First-principles data

According to BLYP, Mg2CdZn3S6 (P3m1) has a heat of formation of -1.1 eV per atom.
At the optB86b-vdW level, eta-AuSn4 (Ccce) shows a heat of formation of -0.1 eV per atom. When AuSn4 (η, PtSn4 type, Aea2) is measured, the formation enthalpy is -39.5 kJ/mol.
According to PET-OMat-S (machine-learned potential), La4P3Sb (Cmmm) has a heat of formation of -1.5 eV per atom.
According to SCAN, VPd2Zn (P4/mmm) (remark: doubtful: it includes the strain energy of another functional's geometry) has a heat of formation of -0.4 eV per atom.
According to BEEF-vdW, MoSnS2Se2 (P-6m2) (remark: doubtful: it relaxed to a cell whose proportions differ from the given one's by over 8%) has a heat of formation of -0.3 eV per atom.
At the optB88-vdW level, Y3Sc2In2N7 (R-3m) (remark: doubtful: it includes the strain energy of another functional's geometry) shows a heat of formation of -1.4 eV per atom.
According to GGA-PBEsol, HfTaAl (Ima2) has a heat of formation of -0.2 eV per atom.
According to HSE, Ru4C2SSe (P-6m2) has a heat of formation of 0.3 eV per atom.
At the GGA-PBEsol level, Ga3Al2P2Sb3 (R3m) shows a heat of formation of -0.2 eV per atom.
According to HSE, NbAu3 (P4/mmm) has a heat of formation of -0.1 eV per atom.
According to HSE, Zr2NbC3 (I4/mmm) (remark: doubtful: it includes the strain energy of another functional's geometry) has a heat of formation of -0.9 eV per atom.
According to r²SCAN, WRh5Al4 (P4/mmm) has a heat of formation of -0.9 eV per atom.